At the r²SCAN level, the (201) surface of Ti2W2C3 (Cmmm) (remark: on (201), N next to W, H to Ti and W) shows a NH₃ dissociation barrier starting from the gas-phase molecule at the r2SCAN level of 0.02 eV, a ΔE‡_diss(NH₃*, r²SCAN) of 0.97 eV, a r2SCAN transition-state energy for NH₃ dissociation of 0.02 eV and an adsorption energy ΔE_ads of NH₃ dissociated into neighboring fragments, calculated with r2SCAN of -1.24 eV.
According to r²SCAN, the Y₄GaTe₃(121) surface (P2/c) (remark: on (121), with the saddle 0.15 eV below the gas) has a NH₃ dissociation barrier starting from the gas-phase molecule at the r2SCAN level of 0.00 eV.
At the r²SCAN level, the Ti₄TaC₅(001) surface (I4/m) (remark: on (001), N next to Ta, H to C and Ta) shows a NH₃ dissociation barrier starting from the gas-phase molecule at the r2SCAN level of 0.22 eV, a ΔE‡_diss(NH₃*, r²SCAN) of 1.11 eV and a r2SCAN transition-state energy for NH₃ dissociation of 0.22 eV.
At the r²SCAN level, the (100) surface of Ba3Al12S20 (P21) (remark: on (100), with the saddle 0.59 eV below the gas) shows a NH₃ dissociation barrier starting from the gas-phase molecule at the r2SCAN level of 0.00 eV.
According to r²SCAN, the Eu₂HfN₃(10-12) surface (P-3m1) (remark: on (10−12)) has a NH₃ dissociation barrier starting from the gas-phase molecule at the r2SCAN level of 0.00 eV.
At the r²SCAN level, the Y₄NiTe₃(121) surface (P2/c) (remark: on (121), with the saddle 0.41 eV below the gas) shows a NH₃ dissociation barrier starting from the gas-phase molecule at the r2SCAN level of 0.00 eV.
According to r²SCAN, the LaCoSn₂(131) surface (Cmcm) (remark: on (131), N next to Co and La, H to Co) has a NH₃ dissociation barrier starting from the gas-phase molecule at the r2SCAN level of 0.01 eV, a ΔE‡_diss(NH₃*, r²SCAN) of 0.93 eV and a r2SCAN transition-state energy for NH₃ dissociation of 0.01 eV.
At the r²SCAN level, the (310) surface of NaY4GaS4 (I4/m) (remark: on (310), with the saddle 0.26 eV below the gas) shows a NH₃ dissociation barrier starting from the gas-phase molecule at the r2SCAN level of 0.00 eV.
At the r²SCAN level, the Yb₃LuNiCu₃Sn₄(011) surface (Pmc2₁) (remark: on the Yb3LuCu2Sn2 side of (011), with the saddle 0.35 eV below the gas) shows a NH₃ dissociation barrier starting from the gas-phase molecule at the r2SCAN level of 0.00 eV.
According to r²SCAN, the Sm₂HfN₃(101) surface (P2₁/m) (remark: on (101)) has a NH₃ dissociation barrier starting from the gas-phase molecule at the r2SCAN level of 0.00 eV.
At the r²SCAN level, the (001) surface of Sn3Ge (I-42d) (remark: on the SnGe side of (001), N next to Sn, H to Ge) shows a NH₃ dissociation barrier starting from the gas-phase molecule at the r2SCAN level of 0.50 eV, a ΔE‡_diss(NH₃*, r²SCAN) of 1.30 eV, a r2SCAN transition-state energy for NH₃ dissociation of 0.5 eV and an adsorption energy ΔE_ads of NH₃ dissociated into neighboring fragments, calculated with r2SCAN of -0.47 eV.
According to r²SCAN, the TiSn₃(111) surface (P4₂/mnm) (remark: on (111), with the saddle 0.26 eV below the gas) has a NH₃ dissociation barrier starting from the gas-phase molecule at the r2SCAN level of 0.00 eV.